{"compound": "Fe3GeRh3Si2", "space_group": "P-6", "method": "SevenNet-l3i5 (machine-learned potential)", "remark": "doubtful: the cell and its end members may not have kept one structure", "alloy formation enthalpy from the P-62m parent compounds FeRhGe and FeRhSi [meV per atom]": -12.42}